Simulation summary

We ran PBEsol+DMFT on PbCoIrO6 [P312, No. 149] and found that its maximum long-time d-shell magnetic moment in the paramagnetic phase is 0.072 μB and its largest instantaneous d-electron local moment is 1.223 μB.